{"compound": "InGa2P3", "space_group": "P3m1", "method": "PET-OMAD-S+D3(BJ) (machine-learned potential)", "remark": "without LO-TO splitting", "highest optical phonon frequency at Γ [cm^-1]": 376}
{"compound": "BaCr2O8P2", "space_group": "P1", "method": "PBE+U", "lattice parameter a [Å]": 5.227, "lattice constant b [Å]": 5.267, "c [Å]": 8.355}
{"compound": "Ga4PSb3", "space_group": "Pmm2", "method": "PET-MAD-S 1.6 (machine-learned potential)", "enthalpy of formation [eV/atom]": -0.27}
{"compound": "C2Ge3Si3Sn2", "space_group": "R3m", "system": "-1.2% biaxial strain in the (0001) plane", "method": "PBE", "density of states N(E) averaged over approximately E_F ± 0.2 eV [states/eV per atom]": 0.139, "strain energy [meV/atom]": 3.302, "direction-averaged in-plane stress σ_ip (positive for tension) [GPa]": -1.978}